Calculated properties

Task: estimate the DFT-PBEsol result for a single Rh adatom on Zr(0001) (remark: the adatom is metastable, as it's lower once it enters or rearranges the surface).
Answer: nearest-neighbour distance to Zr at the preferred adsorption site 2.51 Å, vertical adatom height in the most favourable adsorption site, referenced to the clean surface's outermost atom 1.68 Å and abs(μ_spin) on the adatom (Hirshfeld, lowest site) 0.00 Bohr magnetons